Computed values

* individual Co adatom on Cu(111) in the presence of 0.25 ML of coadsorbed O: r2SCAN+rVV10 (remark: the adatom is metastable, as it's lower once it enters or rearranges the surface; the added element's arrangement is assumed) adatom–O bond length (shortest) at the most stable site 1.80 Å, perpendicular height over the clean surface's highest atom, in the most favorable site 0.63 Å, Bader charge at the most stable site 0.85 e, Hirshfeld spin moment (absolute value) of the adsorbed atom at its global-minimum adsorption site 2.01 μB